DFT results

Q: What does optB86b-vdW give for C12H11Cl3CoN6 (space group P-1, triclinic) (at 0.5 GPa)?
A: The net spin moment is 0.09 Bohr magnetons per atom.

Task: estimate the PET-MAD-S 1.6 (machine-learned potential) result for ordered Ba0.5Ca0.5Se0.5Te0.5 (space group R3m, rhombohedral) (remark: without LO-TO splitting).
Answer: ω_max(Γ) 199 cm^-1

Q: What does r2SCAN+rVV10 give for Bi3AsTe6 (space group R3m, rhombohedral)?
A: The directionally averaged hole effective mass (harmonic mean) is 0.140 m0.

Task: estimate the LAK result for Al4CO4 (space group Cmc21, orthorhombic) (+1% biaxial strain in the (001) plane).
Answer: strain energy per atom 1.919 meV/atom and average in-plane stress (tensile positive) 2.605 GPa

Q: What does DFT (PBEsol) give for ordered Mg0.75Zn0.25S0.5Se0.5 (space group P3m1, trigonal)?
A: The average volume per atom is 23.4 Å3/atom.

Task: estimate the DFT (PBEsol) result for Au2Zn3Ga3 (space group R32).
Answer: calculated density 10.57 g cm⁻³, ⟨d_NN⟩ 2.575 Å, unit cell dimension a 7.088 Å, unit cell dimension c 8.658 Å and average distance from the Au site to its 12 nearest neighbors 2.800 Å

Task: estimate the SevenNet-0 (machine-learned potential) result for BaSrTe2O8 (space group P-3m1) (remark: without LO-TO splitting).
Answer: ω_max(Γ) 801 cm^-1

Q: What does DFT-LDA give for MnFePtCo (space group Imm2, orthorhombic) (-1.2% uniaxial strain along [100])?
A: The net spin moment is 0.00 Bohr magnetons per atom.